Computed values

compound, symmetry, system, method, result
Nb16CuRh15 intermetallic, I4/mmm, -, DFT-PBEsol, density of states N(E) averaged over approximately EF ± 0.4 eV 0.846 states/eV per atom
NbPd9Ag2, P4/mmm, "In substituting for Pd (site 1 of 4), 1 in 18", r²SCAN+SOC, density of states N(E) averaged over approximately EF ± 0.4 eV 0.782 states/eV per atom
Fe5CoNi2 intermetallic, P1, short dopant–dopant distance, HSEsol, density of states N(E) averaged over approximately EF ± 0.4 eV 0.325 states/eV per atom; spin polarization near the Fermi level -34.92 %; total spin magnetic moment of the cell 36.66 μB; highest spin magnetic moment among all atomic sites 3.143 μB
Pd2Ni12Ge7 (palladium nickel germanide), P-6, -, DFT (r2SCAN), density of states N(E) averaged over approximately EF ± 0.4 eV 0.412 states/eV per atom